First-principles data

According to rSCAN, BN (boron nitride) (P63/mmc) (starting from the NiAs-type structure) (remark: doubtful: it includes the strain energy of another functional's geometry) has a structural energy difference relative to the P63/mmc form of 1936 meV per atom.
According to AM05, Cu (Fm-3m) (remark: doubtful: it includes the strain energy of another functional's geometry) has a structural energy difference relative to the P63/mmc form of -2.59 meV per atom.
At the GFN1-xTB (tight binding) level, C (carbon) (Fd-3m) shows a structural energy difference relative to the P63/mmc form of -215.0 meV per atom.
At the rigid-ion Morse (force field) level, cubic barium zirconate (Pm-3m) (relaxed from R3m) shows a structural energy difference relative to the P63/mmc form of -95.05 meV per atom.